First-principles data

| crystal | symmetry | case | method | remark | result |
|---|---|---|---|---|---|
| 3C-SiC | F-43m | Y on C's site, charge +3, Y relaxed off the site, no free-carrier scattering, 1e20 defects/cm³ | HSE06 (partly with r2SCAN force constants) + T-matrix and Boltzmann transport | the same calculation in r2SCAN missed its lab check on dopants that give free carriers; from a small supercell, whose images affect the defect strongly | average phonon-defect relaxation rate 1/τ at 2 THz, mass mismatch only 0.59 ns⁻¹; average phonon-defect relaxation rate 1/τ at 3 THz, mass mismatch only 4.2 ns⁻¹; average phonon-defect relaxation rate 1/τ at 4 THz, mass mismatch only 23 ns⁻¹; average phonon-defect relaxation rate 1/τ at 6 THz, mass mismatch only 320 ns⁻¹; average phonon-defect relaxation rate 1/τ at 8 THz, mass mismatch only 100 ns⁻¹; average phonon-defect relaxation rate 1/τ at 12 THz, mass mismatch only 65 ns⁻¹ |
| alpha-aluminium oxide | - | N substitutional on O (N_O), charge state q = 0, spin S = 1/2, defect density 1×10²⁰ cm⁻³ | r2SCAN + T-matrix and Boltzmann transport | this method missed its lab check; leaves out scattering by the defect's spin or reorientation | average phonon-defect relaxation rate 1/τ at 2 THz, mass mismatch only 0.00037 ns⁻¹; average phonon-defect relaxation rate 1/τ at 3 THz, mass mismatch only 0.0018 ns⁻¹; average phonon-defect relaxation rate 1/τ at 4 THz, mass mismatch only 0.0058 ns⁻¹; average phonon-defect relaxation rate 1/τ at 6 THz, mass mismatch only 0.030 ns⁻¹; average phonon-defect relaxation rate 1/τ at 8 THz, mass mismatch only 0.075 ns⁻¹; average phonon-defect relaxation rate 1/τ at 12 THz, mass mismatch only 2.1 ns⁻¹ |
| ZnInGaO4 (IGZO) | No. 160 | Hf substitutional on Ga (Hf_Ga), modeled as ordered, q = +1 defects at 1E20/cm³, no phonon scattering by electrons or holes | PBEsol (partly with r2SCAN force constants) + T-matrix and Boltzmann transport | the same calculation in r2SCAN missed its lab check on dopants that give free carriers; the real, disordered material conducts heat much less well | average phonon-defect relaxation rate 1/τ at 0.5 THz, mass mismatch only 0.016 ns⁻¹; average phonon-defect relaxation rate 1/τ at 1 THz, mass mismatch only 0.27 ns⁻¹; average phonon-defect relaxation rate 1/τ at 1.5 THz, mass mismatch only 1.8 ns⁻¹; average phonon-defect relaxation rate 1/τ at 2 THz, mass mismatch only 7.3 ns⁻¹; average phonon-defect relaxation rate 1/τ at 3 THz, mass mismatch only 21 ns⁻¹; average phonon-defect relaxation rate 1/τ at 4 THz, mass mismatch only 41 ns⁻¹ |